DFT results

Within rev-vdW-DF2//r2SCAN+rVV10, tricarbonyl(cycloheptatriene)molybdenum adsorbed on amorphous SiO₂ with 4.1 OH/nm² (1.45 nm² supercell) (remark: not checked against measurements; one patch of a glass that a learned potential made; the slab has a lower form) is found to have a ΔE_ads for the molecularly adsorbed state (negative = stable) of -1.04 eV. ZrCl4 adsorbed on a full inhibitor layer of aniline (bound by aniline → C6H6N* + ½ H2; 2.0 per nm²) on W(110) (clean surface) (1.48 nm² supercell) was studied in optB88-vdW//r2SCAN+rVV10 (remark: not checked against measurements; the reference layer relaxed to a lower form), where its ΔE_ads for the molecularly adsorbed state (negative = stable) equals -2.09 eV. HfCl4 adsorbed on a full inhibitor layer of bis(dimethylamino)dimethylsilane (bound by SiMe2(NMe2)2 + H* → SiC4H12N* + C2H7N; 1.8 per nm²), less one molecule per cell, on amorphous Al2O3 with 7.2 OH per nm² (1.11 nm² cell) was studied in optB88-vdW//r2SCAN+rVV10 (remark: not checked against measurements; includes a rearrangement of the surface; one patch of a glass that a learned potential made; the slab has a lower form), where its ΔE_ads for the molecularly adsorbed state (negative = stable) equals -2.50 eV. Within r2SCAN+rVV10, tricarbonyl(trimethylenemethane)ruthenium adsorbed on a full inhibitor layer of pyridine (bound by pyridine → pyridine*; 2.5 per nm²) on Ru(0001) (clean surface) (1.57 nm² supercell) (remark: not checked against measurements) is found to have a ΔE_ads for the molecularly adsorbed state (negative = stable) of -0.68 eV. HfCl4 adsorbed on a full inhibitor layer of butylamine (bound by BuNH2 → C4H11N*; 1.7 per nm²) on amorphous Si3N4 with 4.3 NH2 and 4.3 NH per nm² (1.16 nm² cell) was studied in optB88-vdW//r2SCAN+rVV10 (remark: not checked against measurements; one patch of a glass that a learned potential made; the slab has a lower form), where its ΔE_ads for the molecularly adsorbed state (negative = stable) equals -2.36 eV. Within HSE06-D3(BJ)//r2SCAN+rVV10, methanethiol adsorbed on amorphous HfO₂ with 6.7 OH/nm² (1.19 nm² supercell) (remark: not checked against measurements; one patch of a glass that a learned potential made) is found to have a ΔE_ads for the molecularly adsorbed state (negative = stable) of -0.95 eV. Within RPBE//r2SCAN+rVV10, pentanenitrile adsorbed on Cu(111) (clean surface) (0.88 nm² supercell) (remark: not checked against measurements) is found to have a ΔE_ads for the molecularly adsorbed state (negative = stable) of 0.24 eV. Within RPBE//r2SCAN+rVV10, H2O adsorbed on a full inhibitor layer of (dimethylamino)trimethylsilane (bound by SiMe3(NMe2) → SiC5H14N* + ½ H2; 2.0 per nm²) on bare Mo(110) (1.54 nm² cell) (remark: r2SCAN+rVV10 missed its lab check on layers' densities and losses; includes a rearrangement of the surface) is found to have a ΔE_ads for the molecularly adsorbed state (negative = stable) of 0.31 eV.